DFT results

r2SCAN+rVV10 run on bare TiN(100), reaction SiMe2(nOct)(NMe2) → C12H28NSi* + H* (by C-H scission, with the H going to the surface's N; SiMe2(nOct)(NMe2) = (dimethylamino)dimethyl(octyl)silane), 1.78 nm² cell (remark: this method missed its lab check on barriers; crowded by its periodic images) finished: energy barrier with respect to the adsorbed state = 1.19 eV, ETS relative to the separated reactants = -0.71 eV
RPBE//r2SCAN+rVV10 run on clean ruthenium (10-10) surface, inhibitor layer of aniline (bound by aniline → C6H6N* + ½ H2), supercell area of 0.92 nm² (remark: r2SCAN+rVV10 missed its lab check on layers' densities and losses; its electronic state is in doubt; this form may be reached only by further steps) finished: saturated surface coverage, with filling stopped when sites run out or the energy gain per further molecule is more than 2.0 eV below that of the first = 4.4 molecules per nm²
transition-state theory on optB88-vdW//r2SCAN+rVV10 run on clean distorted cubic-phase TaN(100), reaction Ta(NMe2)5 → Ta(NMe2)4* + NMe2* (Ta(NMe2)5 = pentakis(dimethylamido)tantalum), at a gas pressure of 10 Pa, in a 1.54 nm² simulation cell (remark: r2SCAN+rVV10 missed its lab check on sticking probabilities; a higher saddle may lie on the way; a structure isn't fully relaxed; its electronic state is in doubt; the adsorbed molecule has a nearly broken bond; the ideal slab's distortion is peculiar to this cell; the saddle covers only part of the step; the saddle may be that of another motion) finished: log10 of the net rate per site in s⁻¹ at 150 °C, ignoring competing reactions = 4.1, log10 of the net rate per site in s⁻¹ at 250 °C, ignoring competing reactions = 4.1, log10 of the net rate per site in s⁻¹ at 350 °C, ignoring competing reactions = 4.0, log10 of the net rate per site in s⁻¹ at 450 °C, ignoring competing reactions = 4.0
transition-state theory on ωB97M-V//r2SCAN+rVV10 run on hydroxylated hexagonal La2O3(0001), with 10.0 OH per nm², reaction Ru(dmbd)(CO)3 → Ru(dmbd)(CO)2* + CO (Ru(dmbd)(CO)3 = tricarbonyl(2,3-dimethylbutadiene)ruthenium), 1.20 nm² cell, gas at 10 Pa (remark: r2SCAN+rVV10 missed its lab check on sticking probabilities; a lower path may exist; the slab has a lower form; the surface has many forms, and lower ones may exist) finished: log10 of the net rate per site in s⁻¹ at 150 °C, ignoring competing reactions = -10.8, log10 of the net rate per site in s⁻¹ at 250 °C, ignoring competing reactions = -9.0, log10 of the net rate per site in s⁻¹ at 350 °C, ignoring competing reactions = -7.8, log10 of the net rate per site in s⁻¹ at 450 °C, ignoring competing reactions = -6.9
transition-state theory on rev-vdW-DF2//r2SCAN+rVV10 run on clean copper (100) surface, tetrakis(dimethylamido)hafnium adsorbed on a full inhibitor layer of aniline (bound by aniline → C6H6N* + ½ H2; 3.9 per nm²), less one molecule per cell,, supercell area of 1.01 nm² (remark: not checked against measurements; with estimated vibrations) finished: Arrhenius activation energy Ea,des for desorption of the intact molecule, T = 250 °C = 0.82 eV, log10 of the molecular desorption rate constant in s⁻¹ at 150 °C = 9.3, log10 of the molecular desorption rate constant in s⁻¹ at 250 °C = 11.2, log10 of the molecular desorption rate constant in s⁻¹ at 350 °C = 12.5
transition-state theory on rev-vdW-DF2//r2SCAN+rVV10 run on a-SiO2 with a surface OH coverage of 4.1 per nm², reaction O-H* + Mo(MeCp)(CO)2(NO) → O-Mo(CO)2(NO)* + MeCpH (Mo(MeCp)(CO)2(NO) = dicarbonyl(methylcyclopentadienyl)(nitrosyl)molybdenum) at a full inhibitor layer of (dimethylamino)trimethylsilane (bound by SiMe3(NMe2) + H* → SiC3H9* + C2H7N; 2.8 per nm²), less one molecule per cell,, at a gas pressure of 10 Pa, in a 1.45 nm² simulation cell (remark: not checked against measurements; from a constrained structure, not a true saddle; includes a rearrangement of the surface; one patch of a glass that a learned potential made; the slab has a lower form; with estimated vibrations) finished: log10 of the net rate per site in s⁻¹ at 150 °C, ignoring competing reactions = -10.3, log10 of the net rate per site in s⁻¹ at 250 °C, ignoring competing reactions = -8.6, log10 of the net rate per site in s⁻¹ at 350 °C, ignoring competing reactions = -7.4
transition-state theory on r2SCAN+rVV10 run on clean tungsten (110) surface, reaction [C4H9S]* + MoO2(acac)2 → acac* + [C4H9S]MoO2(acac) (MoO2(acac)2 = bis(acetylacetonato)dioxomolybdenum) at a full inhibitor layer of butanethiol (bound by BuSH → C4H9S* + ½ H2; 6.1 per nm²), at a gas pressure of 10 Pa, in a 1.48 nm² simulation cell (remark: not checked against measurements; from a constrained structure, not a true saddle; its electronic state is in doubt; the final products' energy is unknown; with estimated vibrations) finished: log10 of the net rate per site in s⁻¹ at 150 °C, ignoring competing reactions = -85.0, log10 of the net rate per site in s⁻¹ at 250 °C, ignoring competing reactions = -69.9, log10 of the net rate per site in s⁻¹ at 350 °C, ignoring competing reactions = -59.6
r2SCAN+rVV10 run on clean platinum (111) surface, reaction Ru(tmm)(CO)3 → Ru(tmm)(CO)2* + CO* (Ru(tmm)(CO)3 = tricarbonyl(trimethylenemethane)ruthenium) at a full inhibitor layer of pyridine (bound by pyridine → C5H4N* + ½ H2; 4.2 per nm²), less one molecule per cell,, supercell area of 1.67 nm² (remark: not checked against measurements; the inhibitors move aside, over an unknown barrier) finished: E(adsorbed products) − E(separated reactants) = -1.43 eV
r2SCAN+rVV10 run on Si0.5Ge0.5(100), with OH on each dimer's Si and H on its Ge, on alternate sides of the row, reaction O-[C3H9Si]* + HfCl4 → O-HfCl3* + [C3H9Si]Cl at a full inhibitor layer of (dimethylamino)trimethylsilane (bound by SiMe3(NMe2) + H* → SiC3H9* + C2H7N; 3.3 per nm²), less one molecule per cell,, 1.22 nm² cell (remark: one random arrangement of the alloy) finished: length of the reacting Si–Cl bond in the transition-state structure = 2.64 Å, length of the reacting Hf–O bond in the transition-state structure = 2.15 Å, length of the reacting Si–O bond in the transition-state structure = 2.22 Å, length of the reacting Hf–Cl bond in the transition-state structure = 2.45 Å
transition-state theory on rev-vdW-DF2//r2SCAN+rVV10 run on amorphous WO3 with 4.1 OH/nm² (model of the native oxide on W), tricarbonyl(trimethylenemethane)ruthenium adsorbed on a full inhibitor layer of 3-hexyne (bound by hexyne + H* → C6H11*; 2.7 per nm²), less one molecule per cell,, at a gas pressure of 10 Pa, in a 1.46 nm² simulation cell (remark: not checked against measurements; one patch of a glass that a learned potential made; with estimated vibrations) finished: log10 θeq of the intact molecule at 250 °C, neglecting reactions = -8.8
transition-state theory on r2SCAN+rVV10 run on native oxide of molybdenum, modeled as amorphous MoO3 with 4.1 OH per nm², reaction Ru(tmm)(CO)3 → Ru(tmm)(CO)2* + CO (Ru(tmm)(CO)3 = tricarbonyl(trimethylenemethane)ruthenium) at a full inhibitor layer of 3-hexyne (bound by hexyne + H* → C6H11*; 2.7 per nm²), less one molecule per cell,, at a gas pressure of 10 Pa, in a 1.46 nm² simulation cell (remark: not checked against measurements; an unconfirmed saddle; one patch of a glass that a learned potential made; with estimated vibrations) finished: log10 of the net rate per site in s⁻¹ at 250 °C, ignoring competing reactions = -11.7, log10 of the net rate per site in s⁻¹ at 350 °C, ignoring competing reactions = -9.8
transition-state theory on optB88-vdW//r2SCAN+rVV10 run on a-Ta2O5 with a surface OH coverage of 4.7 per nm², H2 adsorbed on a full inhibitor layer of ethanol (bound by EtOH + OH* → C2H5O* + H2O; 4.7 per nm²), supercell area of 1.27 nm² (remark: r2SCAN+rVV10 missed its lab check on layers' densities and losses; one patch of a glass that a learned potential made; the slab has a lower form) finished: Arrhenius activation energy Ea,des for desorption of the intact molecule, T = 250 °C = 0.03 eV, log10 of the molecular desorption rate constant in s⁻¹ at 150 °C = 12.4, log10 of the molecular desorption rate constant in s⁻¹ at 250 °C = 12.5, log10 of the molecular desorption rate constant in s⁻¹ at 350 °C = 12.5, log10 of the molecular desorption rate constant in s⁻¹ at 450 °C = 12.5
transition-state theory on rev-vdW-DF2//r2SCAN+rVV10 run on a-HfO2 with a surface OH coverage of 6.7 per nm², trimethylgallium adsorbed on a full inhibitor layer of butanethiol (bound by BuSH + OH* → C4H9S* + H2O; 3.3 per nm²), supercell area of 1.19 nm² (remark: not checked against measurements; one patch of a glass that a learned potential made; with estimated vibrations) finished: Arrhenius activation energy Ea,des for desorption of the intact molecule, T = 250 °C = 0.81 eV, log10 of the molecular desorption rate constant in s⁻¹ at 150 °C = 10.3, log10 of the molecular desorption rate constant in s⁻¹ at 250 °C = 12.1
optB88-vdW//r2SCAN+rVV10 run on AlN(0001), with NH2 on three in four of the top Al atoms and NH3 on the rest, carrying the product of Mo(PhEt)2 → Mo(PhEt)* + PhEt, reaction Mo(PhEt)* + H2 → MoH(PhEt·H)*, supercell area of 1.00 nm² (remark: not checked against measurements; its electronic state is in doubt; the path runs on past a lower product; the polar slab has an unscreened field; the precursor's own reaction is doubtful; the reference surface relaxed to a lower form) finished: E(adsorbed products) − E(separated reactants) = 0.67 eV
optB88-vdW//r2SCAN+rVV10 run on bare amorphous Al2O3 surface, reaction Ru(tmm)(CO)3 → RuC7H6O3* (in which its C bonds to the surface's O; Ru(tmm)(CO)3 = tricarbonyl(trimethylenemethane)ruthenium), supercell area of 1.11 nm² (remark: r2SCAN+rVV10 missed its lab check on barriers; one patch of a glass that a learned potential made; the adsorbed molecule has a nearly broken bond) finished: energy barrier with respect to the adsorbed state = 0.74 eV
HSE06-D3(BJ)//r2SCAN+rVV10 run on silicon (100)-(2×1) surface in which every dimer carries one OH group and one hydrogen atom (OH always on the same side of the row), reaction Si-H* + Ru(dmbd)(CO)3 → Si-Ru(CO)3(dmbd·H)* (Ru(dmbd)(CO)3 = tricarbonyl(2,3-dimethylbutadiene)ruthenium), supercell area of 1.18 nm² (remark: not checked against measurements) finished: E(adsorbed products) − E(separated reactants) = -0.60 eV
optB88-vdW//r2SCAN+rVV10 run on clean molybdenum (110) surface, reaction InCp → In* + C5H5* (InCp = (cyclopentadienyl)indium) at a full inhibitor layer of butanethiol (bound by BuSH → C4H9S* + ½ H2; 5.9 per nm²), supercell area of 1.54 nm² (remark: not checked against measurements; other bonds change too; the inhibitors move aside, over an unknown barrier) finished: E(adsorbed products) − E(separated reactants) = 1.73 eV
transition-state theory on ωB97M-V//r2SCAN+rVV10 run on amorphous Si3N4 with surface densities of 4.3 NH2 and 4.3 NH per nm², tricarbonyl(trimethylenemethane)ruthenium adsorbed on a full inhibitor layer of pinacolborane (bound by HBpin + H* → BC6H12O2* + H2; 1.7 per nm²), supercell area of 1.16 nm² (remark: not checked against measurements; one patch of a glass that a learned potential made; the slab has a lower form; with estimated vibrations) finished: log10 of the molecular desorption rate constant in s⁻¹ at 150 °C = 11.2, log10 of the molecular desorption rate constant in s⁻¹ at 250 °C = 12.5
transition-state theory on r2SCAN+rVV10 run on wurtzite CoO(0001) with 5.7 bridging OH per nm² (a model of cobalt's native oxide), tricarbonyl(cycloheptatriene)molybdenum adsorbed, 1.40 nm² cell, gas at 10 Pa (remark: not checked against measurements; includes a rearrangement of the surface; the adsorbed molecule has a nearly broken bond) finished: log10 θeq of the intact molecule at 250 °C, neglecting reactions = -1.5
transition-state theory on optB88-vdW//r2SCAN+rVV10 run on hydroxylated rutile SnO2(110), with 4.7 terminal OH and 4.7 bridging OH per nm², HfCl4 adsorbed on a full inhibitor layer of (dimethylamino)trimethylsilane (bound by SiMe3(NMe2) + H* → SiC3H9* + C2H7N; 2.3 per nm²), less one molecule per cell,, 1.29 nm² cell, gas at 10 Pa (remark: not checked against measurements; sensitive to the slab's thickness; with estimated vibrations) finished: log10 θeq of the intact molecule at 250 °C, neglecting reactions = 0.0
r2SCAN+rVV10 run on clean rhodium (111) surface, reaction [C4H9S]* + MoCl5 → Cl* + [C4H9S]MoCl4 at a full inhibitor layer of butanethiol (bound by BuSH → C4H9S* + ½ H2; 7.0 per nm²), less one molecule per cell,, supercell area of 0.99 nm² (remark: not checked against measurements; r2SCAN+rVV10's magnetism here may be an artefact; the reference layer relaxed to a lower form) finished: reaction energy from the separated reactants to the separated products = 0.78 eV
r2SCAN+rVV10 run on uncovered WC(0001) terminated by W, reaction MoO2Cl2 → MoOCl* + O* + Cl* (in which further bonds part too), supercell area of 0.88 nm² (remark: a structure isn't fully relaxed; other bonds change too) finished: dTS(Mo–O) of the bond cleaved in the reaction = 2.92 Å, lower bound on ν_imag of the transition state = 80 1/cm
r2SCAN+rVV10 run on clean cobalt (0001) surface, reaction [C4H7O]* + MoCl5 → Cl* + [C4H7O]MoCl4* at a full inhibitor layer of butanal (bound by butanal → C4H7O* + ½ H2; 6.1 per nm²), less one molecule per cell,, supercell area of 1.47 nm² (remark: the reference layer relaxed to a lower form) finished: length of the reacting Mo–O bond in the transition-state structure = 2.07 Å, length of the reacting Mo–Cl bond in the transition-state structure = 3.26 Å, length of the reacting Cl–Co bond in the transition-state structure = 2.27 Å
r2SCAN+rVV10 run on hydroxylated monoclinic ZrO2 (-111) surface with a bridging OH density of 4.5 nm⁻², tetrakis(dimethylamido)zirconium adsorbed on a full inhibitor layer of butanethiol (bound by BuSH + OH* → C4H9S* + H2O; 3.0 per nm²), supercell area of 1.33 nm² (remark: not checked against measurements) finished: non-dissociative adsorption energy (negative if bound) = -1.08 eV